alpha-aluminium oxide, Co_i, charge +1, spin 1, about S6 symmetry, nucleus: Al with 6 O at 1.84 to 2.01 Å and 1 Co at 2.18 Å, 2.18 Å from the atom with the most spin, mean of 2 alike / DD-PBE0 on HSE06 geometries / ²⁷Al nuclear quadrupole coupling constant (NQCC): -5.22 MHz / Voronoi spin population of the atom: -0.013 electrons